Calculated properties

| Crystal | Symmetry | Theory | Result |
|---|---|---|---|
| RbLuSe4 | P4/nbm | r2SCAN+rVV10 | electron density of states mass 2.1 m_e; effective density of conduction states at 300 K 7.7e+19 per cm³; distance to the next conduction band 0.25 eV; hole mass 0.44 m_e; hole density of states mass 1.1 m_e; effective density of valence states at 300 K 2.8e+19 per cm³ |
| Pd3IrSe8 | R-3m | r2SCAN+rVV10 | electrons per atom (filled shells, Pd 4d) 8.7; band centre from the Fermi level (filled shells, Pd 4d) -3.94 eV; electrons per atom (filled shells, Ir 5d) 7.6; band centre from the Fermi level (filled shells, Ir 5d) -2.82 eV; electrons per atom (filled shells, Se 4p) 4.3; band centre from the Fermi level (filled shells, Se 4p) -3.21 eV |
| Br₇Rh₃S | P3m1 | r2SCAN+rVV10 | hole mass (in the ab plane) 3.2 m_e; hole mass (along c) 5.7 m_e |
| AlCaGa₄ | P6/mmm | r²SCAN | formation energy -0.25 eV/atom |